Simulation summary

When a (2 1 1) slab of A15 Nb3Te is calculated with r2SCAN meta-GGA, the surface formation energy is 1.76 J m⁻². We ran DFT (PBEsol) on a (0 1 0) slab of MoCo in P2_1/m and found that its surface formation energy is 2.79 J m⁻². When a (0 2 1) slab of ZrTiCr2SnGe in Pmc2_1 is calculated with r2SCAN meta-GGA, the surface formation energy is 1.56 J m⁻². When a (21-31) slab of beta-Nb2C is calculated with r2SCAN meta-GGA, the surface formation energy is 2.99 J m⁻². We ran r2SCAN meta-GGA on a (1 0 3) slab of La2FeTiAsN3 in P4/nmm and found that its surface formation energy is 1.20 J m⁻². We ran r2SCAN+rVV10 on a (2 0 -3) slab of C5H4 in P2_1/m and found that its surface formation energy is 0.17 J m⁻². When the (11-24) surface of NiAs-type MgTe in P63/mmc is calculated with r2SCAN+rVV10, the surface formation energy is 0.54 J m⁻². When a (2 2 -1) slab of Mn22RuB6 in Cm is calculated with r2SCAN meta-GGA, the surface formation energy is 2.19 J m⁻².